Computed values

crystal & system & theory & remark & m$_{sph}$ of the departing fragment at t = 131.8 fs [μB] & m$_{sph}$ of the departing fragment at t = 154.3 fs [μB] & m$_{sph}$ of the departing fragment at t = 178.3 fs [μB] & m$_{sph}$ of the departing fragment at t = 200.8 fs [μB] \\
\hline
HF-modified a-HfO$_2$ (15.1 HF per nm² added to the bare surface) & recoil ejection of HfF3 from the surface, kick along the outward normal to the group HfF3 as a whole, which has 3 Hf-F bonds to the surface and whose Hf lies 1.54 Å below the highest atom, 1.19 nm² cell at 0 K, one trajectory after a recoil of 14.88 eV, the departing fragment being the kicked atoms with any ligands that hung on them, less any that have broken away & r2SCAN molecular dynamics & may be off, as the trajectory didn't conserve energy well; a learned potential made the glass & 0.00 & 0.00 & 0.00 & 0.00 \\